crystal	symmetry	system	functional	remark	result
SiSn	P63/mmc	-	PBE	doubtful: it includes the strain energy of another functional's geometry	relative energy E_rel (reference: Pmma structure) 230.8 meV per atom
wurtzite SiGe	P63mc	-	PBE	-	relative energy E_rel (reference: Pmma structure) 25.77 meV per atom
RhCu	Pm-3m	-	PBE	-	relative energy E_rel (reference: Pmma structure) 41.52 meV per atom; Poisson's ratio (Voigt–Reuss–Hill average) 0.384
2H-SiC	P63mc	started as wurtzite	LDA	doubtful: it includes the strain energy of another functional's geometry	relative energy E_rel (reference: Pmma structure) -752.4 meV per atom